Simulation summary

[HSE06 hybrid DFT] CsNdO2 in P63/mmc (remark: 4f levels left out): calculated Eg^dir = 4.32 eV
[HSE06 hybrid DFT] Ag2Cr3NbS8 in P2221: calculated Eg^dir = 0.68 eV
[HSE06 hybrid DFT] Cl2H6N2Ni in C2/m: calculated Eg^dir = 4.38 eV
[HSE06 hybrid DFT] SrMn3O(PO4)3 in P21/m: calculated Eg^dir = 2.47 eV